{"formula": "AuAlS2", "sg": "I-42d", "xc": "N12", "volume per atom [Å³/atom]": 20.3}